First-principles data

crystal  symmetry  method  computed excess of the least direct gap over the band gap by DD-RSH-CAM [eV]
MgSn4O2(BO3)2  P-4  DD-RSH-CAM with spin-orbit coupling  0.36